SrCoAl4 in Pmma was studied in DFT-PBEsol, where its mean atomic volume equals 18.3 Å3/atom.
Within DFT-r2SCAN, the (01-18) surface of C3NTi4 in R-3m is found to have a r²SCAN adsorption energy of H of -0.34 eV.